Computed values

Calculations on a neutral Pd-on-Cu antisite in PdCuAsO [P4/nmm] (32-atom cell) with r2SCAN-L yield a mean density of states in a window of roughly ±0.4 eV centred on E$_F$ of 0.575 states/eV per atom.
With BEEF-vdW, we obtain for LaNi$_6$Cu$_6$ [C2/m, No. 12] a mean density of states in a window of roughly ±0.4 eV centred on E$_F$ of 0.797 states/eV per atom.
With SCAN+rVV10, we obtain for Mn$_5$B$_2$Ga [I4/mcm, No. 140] a mean density of states in a window of roughly ±0.4 eV centred on E$_F$ of 0.482 states/eV per atom, a spin polarisation near the Fermi level of -5.12 % and a largest atomic spin magnetic moment of 2.857 μ_B.
With HSE, we obtain for a substitutional Zr impurity at the Nb site (site 2 of 2) in TaNb$_5$Ir$_2$ [P-4m2, No. 115] (on 1 of 20 sublattice sites) a mean density of states in a window of roughly ±0.4 eV centred on E$_F$ of 0.438 states/eV per atom.
Calculations on La$_2$Rh$_4$InSn$_3$ [P-4m2, No. 115] with r2SCAN+SOC yield a mean density of states in a window of roughly ±0.4 eV centred on E$_F$ of 0.678 states/eV per atom.
Calculations on Zr$_2$Nb$_3$Fe [R-3m, No. 166] with DFT-LDA yield a mean density of states in a window of roughly ±0.4 eV centred on E$_F$ of 0.941 states/eV per atom.
Calculations on the neutral Sc vacancy (next to 4 Au, 4 Rh and 6 Sc) in Sc$_3$RhAu$_2$ [P4/mmm, No. 123] (24-atom supercell) with SCAN+rVV10 yield a mean density of states in a window of roughly ±0.4 eV centred on E$_F$ of 0.628 states/eV per atom.
With HSE, we obtain for a neutral B interstitial in Cu$_6$InO$_8$Cl [Fm-3m, No. 225] (32-atom supercell) a mean density of states in a window of roughly ±0.4 eV centred on E$_F$ of 0.289 states/eV per atom.
With rev-vdW-DF2, we obtain for the neutral Zn vacancy in CaLa$_2$Zn [P4/mmm, No. 123] (32-atom supercell) a mean density of states in a window of roughly ±0.4 eV centred on E$_F$ of 1.237 states/eV per atom.
Calculations on the neutral Zr vacancy in Zr$_3$N [R-3c, No. 167] (32-atom supercell) with MS0 yield a mean density of states in a window of roughly ±0.4 eV centred on E$_F$ of 0.790 states/eV per atom.
With GGA-PBEsol, we obtain for a substitutional Ru impurity at the Ti site in Ti$_2$InN MAX phase (on 1 of 16 sublattice sites) a mean density of states in a window of roughly ±0.4 eV centred on E$_F$ of 0.546 states/eV per atom.
With LDA (VWN), we obtain for a substitutional Zn impurity at the Ni site (6-fold site) in CaCu5-type LaNi$_5$ (10% Zn doping) a mean density of states in a window of roughly ±0.4 eV centred on E$_F$ of 1.050 states/eV per atom, a total magnetization of the cell of 0.000 μ_B and a largest atomic spin magnetic moment of 0.000 μ_B.
With optB88-vdW, we obtain for a substitutional Bi impurity at the Ge site (next to 1 Ge and 4 Rh) in Y$_2$IrRh$_3$Ge$_4$ [C222, No. 21] (on 1 of 12 sublattice sites) a mean density of states in a window of roughly ±0.4 eV centred on E$_F$ of 0.481 states/eV per atom.
Calculations on Ta$_4$PdIr$_{11}$ [Ama2, No. 40] (distant pair) with r²SCAN yield a mean density of states in a window of roughly ±0.4 eV centred on E$_F$ of 0.365 states/eV per atom.
Calculations on Y$_2$Co$_2$Ga [P4/mbm, No. 127] with HSE yield a mean density of states in a window of roughly ±0.4 eV centred on E$_F$ of 0.492 states/eV per atom, a spin polarisation near the Fermi level of -17.34 % and a largest atomic spin magnetic moment of 1.628 μ_B.
Calculations on a neutral native Bi interstitial in BaPd$_2$Bi$_3$ [R-3m, No. 166] (24-atom supercell) with r²SCAN yield a mean density of states in a window of roughly ±0.4 eV centred on E$_F$ of 0.313 states/eV per atom.
With mTASK, we obtain for Ge$_2$BiInTe$_5$ [P3m1, No. 156] a mean density of states in a window of roughly ±0.4 eV centred on E$_F$ of 0.242 states/eV per atom.
With r²SCAN, we obtain for a neutral Nb vacancy (5-fold site) in Nb6Si5 [C2/c] (44-atom cell) a mean density of states in a window of roughly ±0.4 eV centred on E$_F$ of 0.496 states/eV per atom.
With GFN1-xTB (tight binding), we obtain for TiNbSe [P4/nmm, No. 129] a mean density of states in a window of roughly ±0.4 eV centred on E$_F$ of 2.545 states/eV per atom.
With DFT-LDA, we obtain for BaPt2Zn4 [P42/mnm] a mean density of states in a window of roughly ±0.4 eV centred on E$_F$ of 0.292 states/eV per atom.
With r²SCAN, we obtain for a substitutional Al impurity at the Ga site in Ca$_2$Pt$_2$Ga [P-1, No. 2] (on 1 of 6 sublattice sites) a mean density of states in a window of roughly ±0.4 eV centred on E$_F$ of 0.330 states/eV per atom.
Calculations on a neutral Zn vacancy in Sr2Rh3Zn [R-3m] (24-atom cell) with TM yield a mean density of states in a window of roughly ±0.4 eV centred on E$_F$ of 1.010 states/eV per atom.
With HSE, we obtain for P substituting for As (9-fold site) in CaRh6As4 [P-6m2] (1 in 12) a mean density of states in a window of roughly ±0.4 eV centred on E$_F$ of 0.343 states/eV per atom.
Calculations on a substitutional Al impurity at the Ga site in Sr$_5$Ga$_2$Bi [Fmmm, No. 69] (on 1 of 8 sublattice sites) with HISS yield a mean density of states in a window of roughly ±0.4 eV centred on E$_F$ of 0.681 states/eV per atom.